First-principles data

At the B2GP-PLYP-D3(BJ)//ωB97X-D3(BJ) level, gaseous CoH(cod) (name: (1,5-cyclooctadiene)hydridocobalt) (remark: the singlet is spin-contaminated, so the true gap may differ much; a ground state's spin is unsure; spin-contaminated; an electronic state is unsure) shows an electronic energy of the singlet state with respect to the triplet state of -0.25 eV.

At the B2GP-PLYP-D3(BJ)//ωB97X-D3(BJ) level, gaseous MoCl5(py)⁻ (triplet, anion of: pentachloro(pyridine)molybdenum) (remark: the singlet is spin-contaminated, so the true gap is probably about twice this) shows an electronic energy of the singlet state with respect to the triplet state of 0.37 eV.